DFT results

Task: estimate the RPBE on rescaled r²SCAN geometries result for an isolated 0.64 nm thick (111) slab of Nb3Al [Pm-3n] (9-atomic-layer slab with two Al-terminated surfaces) (remark: not checked against measurements).
Answer: formation energy per atom relative to the bulk compound at 0 K (chemical potential of excess atoms taken from aluminum metal) 0.601 eV per atom and 0 K surface excess energy per nominal area with a metallic Al reservoir for off-stoichiometric atoms 1.72 J m⁻²